Computed values

* bare GaN(10-10), ordered monolayer of the thiol C6H6S (R-SH → RS* + H*, R = phenyl, H* on a surface anion), 3.04 molecules per nm², 1 per cell: rev-vdW-DF2 average number of bonds formed with the substrate 1 per molecule, adsorbate–substrate bond distance r(S–Ga) 2.28 angstrom